First-principles data

According to r2SCAN, a (110) film of PdNi4 (about 9 Å thick ({100} on the underlying cubic axes), with Fe for the outermost Pd) has a workfunction of 4.76 eV.
At the rev-vdW-DF2 level, an iridium diphosphide(010) slab [P2_1/c, No. 14] (8.7 Å thick film) shows a workfunction of 5.33 eV.
At the r2SCAN level, a PrMnGe(100) slab [P4/nmm, No. 129] (4.0 Å thick film) (remark: doubtful: the cell isn't fully relaxed) shows a workfunction of 2.59 eV.
According to r2SCAN, an Ag2Cu7Al3(010) slab [Imm2, No. 44] (5.5 Å thick film) has a workfunction of 4.42 eV.
At the PBEsol level, a BaHfAs2(11-20) slab [P6_3/mmc, No. 194] (10.0 Å thick film) shows a workfunction of 3.44 eV.
At the r²SCAN+rVV10 level, a Mn4GaAl5(100) slab [C2/m, No. 12] (17.7 Å thick film) shows a workfunction of 4.62 eV.
Experiment gives Pt (Fm-3m) a work function of 5.22 eV (photoelectric). At the PBEsol level, the (311) surface of Pt [Fm-3m] (3.5 Å film) shows a workfunction of 5.49 eV.
At the HSE06 level, a LiNi2Si(110) slab [Fm-3m, No. 225] (9.7 Å thick film) shows a workfunction of 3.94 eV.
According to HISS, a Ta3Mo4(0001) slab [R-3m, No. 166] (6.5 Å thick film) has a workfunction of 3.64 eV.
At the SOGGA level, a TiRu5Si4(110) slab [P4/mmm, No. 123] (8.3 Å thick film) shows a workfunction of 4.81 eV.
At the N12 level, a CaPt3Si(100) slab [I4mm, No. 107] (6.0 Å thick film) shows a workfunction of 3.84 eV.
According to r2SCAN, a Zr5TaZn4(110) slab [P4/mmm, No. 123] (4.7 Å thick film) has a workfunction of 3.72 eV.
According to HSE06+D3(BJ), a two-dimensional crystal of TaMoS4 [Pmma, No. 51] (2 ML) has a workfunction of 6.20 eV.
According to PBEsol, a BaPd2GeAs(100) slab [I4/mmm, No. 139] (4.4 Å thick film) has a workfunction of 3.61 eV.
According to HSE06, a VPd(110) slab [Pnma, No. 62] (3.9 Å thick film) has a workfunction of 4.29 eV.
According to r2SCAN, the (10-11) surface of Sc2Hf2Zr [R-3m] (8.2 Å film) has a workfunction of 3.60 eV.